TiHf2SiO8 [Cmm2] by LDA -> hole effective mass (harmonic mean over directions) 2.208 m₀